Computed values

formula; space group; system; functional; remark; M_tot per cell [Bohr magnetons]; largest single-site spin moment (m_max) [Bohr magnetons]
cubic SrF2; -; In atom occupying a Sr lattice site (In_Sr), 1 in 8; DFT-LDA; -; 0.927; 0.346
tetragonal Ge2SiN4; I-42d; neutral N monovacancy (V_N), 28-atom cell; DFT (PBEsol); doubtful; 0.499; 0.088
tetragonal Mg3SeTe2; I-4m2; neutral Mg monovacancy (V_Mg) (next to 4 Te), 30-atom cell; LAK; -; 2; 0.241
hexagonal AlTlS2; P6_3/mmc; Mn atom occupying an Al lattice site (Mn_Al), 1 in 8; DFT (r2SCAN); -; 3.996; 3.876